DFT results

formula  symmetry  case  theory  remark  density of states within about 0.2 eV of the Fermi energy [states/eV per atom]
ZrTa2C3  I4/mmm  -  DFT-PBEsol  -  0.299
TiSeTe  P3m1  2D form, thickness of 2 layers  rev-vdW-DF2  -  0.388
Ta2PdSe6  C2/m  2D form, 1 layer thick  DFT (LDA)  -  0.141
Al2Cu  -  thin film exposing the (101) face, ~8 Å thick  DFT-r2SCAN  doubtful  0.338
GeSi4C  P3m1  -  DFT-r2SCAN  -  0.046
dimolybdenum nitride (Mo2N)  R-3m  (11-20) surface, 5.8-Å-thick slab  DFT (LDA)  -  0.733
osmium(IV) oxide (OsO2)  P42/mnm  -  DFT-PBEsol  -  0.482
metallic silver (Ag)  R-3m  (0001) surface, 4.9-Å-thick slab  DFT-r2SCAN  doubtful  0.289